Formula	Symmetry	System	Method	Remark	Result
trigonal SiNbAlC	P$\bar{3}$m1, No. 164	-	LDA	-	mean density of states in a window of roughly ±0.2 eV centred on E$_F$ 0.428 states/eV per atom
triclinic SiGe	P1, No. 1	P = 10 GPa	Tersoff (force field)	doubtful: it relaxed to a cell whose proportions differ from the given one's by over 8%	lowest optical phonon frequency at Γ (imaginary shown as negative) 104.2 cm-1
orthorhombic CaMgF$_4$	Cmc2$_1$, No. 36	-	PET-MAD-S 1.6+D3(BJ) (machine-learned potential)	-	mean atomic volume 12.1 Å3/atom
SnSi11	Cm	-	RPBE	-	calculated E$_g$ 0.26 eV
Th2Si	I4/mcm	-	r²SCAN	-	mean atomic volume 27.3 Å3/atom
rhombohedral RuNi	R$\bar{3}$m, No. 166	-	GGA-PBEsol	-	cell length a 2.588 Å; cell parameter along the c axis 12.45 Å; mass per unit volume 11.02 g/cc; mean NN distance 2.557 Å
monoclinic GeSiO$_4$	Cc, No. 9	-	LDA	-	electron effective mass m* 1.20 m0
orthorhombic WMoIrPt	Pmm2, No. 25	-	GGA-PBEsol	-	mean atomic volume 14.8 Å3/atom